Computed values

With DFT (r2SCAN), we obtain for the (201) surface of LiBaN in Pnma an E_surf of 0.52 J m⁻².